{"compound": "cubic CdH2", "space_group": "Fm-3m", "method": "r2SCAN meta-GGA", "mean atomic volume [Å³ per atom]": 10.8}
{"compound": "monoclinic AgCu2FeF7", "space_group": "C2/c", "method": "r2SCAN meta-GGA", "largest local magnetic moment (spin contribution) [μ_B]": 3.790}